Simulation summary

crystal  symmetry  functional  result  measured
MoVKO$_{6}$  Cm  r2SCAN+rVV10  lowest optical vibration 89 cm⁻¹; highest vibration at Γ, with the longitudinal shift 1021 cm⁻¹; total width of the hyperbolic ranges 626 cm⁻¹  -
CuI  P4/nmm  r2SCAN+D4  density 5.96 g/cm³; energy above competing phases 32 meV/atom  CuI (F-43m): density 5.63 g/cm³ (298 K)
PbBaO$_{2}$  C2/m  r2SCAN+rVV10  formation energy -2.09 eV/atom  -
ordered Hg$_{0.5}$Zn$_{0.5}$I$_{2}$  I-4  r²SCAN  hole mass in the heaviest direction 1.14 mₑ; holes' distance to the next band at their edge 0.06 eV; electrons' least distance to the next band, among the states near their edge 1.56 eV; holes' least distance to the next band, among the states near their edge 0.00 eV; distance from the electrons' edge to the other spin's 0.00 eV; distance from the holes' edge to the other spin's 0.00 eV  -
1T-PdSe$_{2}$  -  r2SCAN+rVV10  density 7.36 g/cm³; energy above competing phases -43 meV/atom; cohesive energy 3.61 eV/atom; states at Fermi level 0.39 per eV per atom  PdSe2 (distorted pyrite-type orthorhombic, Pbca): density 6.77 g/cm³
MoRe2B4C  P3m1  r²SCAN  density 11.56 g/cm³; energy above competing phases 60 meV/atom; cohesive energy 6.97 eV/atom; states at Fermi level 0.23 per eV per atom  -
Bi$_{2}$S$_{3}$  Pnma  r2SCAN+rVV10  formation energy -0.43 eV/atom  Bi2S3 (orthorhombic, Pnma): formation enthalpy -143.1 kJ/mol (298 K)
InAgLi$_{2}$  F-43m  r²SCAN  density 5.61 g/cm³; energy above competing phases -5 meV/atom; cohesive energy 2.42 eV/atom; states at Fermi level 0.31 per eV per atom  -
K$_{2}$TeSe$_{2}$  Pmmn  r²SCAN  volume 32.2 Å³/atom  -
SrRa$_{2}$I$_{6}$  Immm  r2SCAN+rVV10  density 5.09 g/cm³; energy above competing phases 50 meV/atom; cohesive energy 3.53 eV/atom  -
fergusonite NbLuO$_{4}$  C2/c  r²SCAN  electronic permittivity 4.62; lowest optical vibration at Γ 113 cm⁻¹; highest vibration at Γ, with the longitudinal shift 843 cm⁻¹  -
Al$_{2}$PbTe$_{4}$  I422  HSE  computed band gap 1.45 eV  -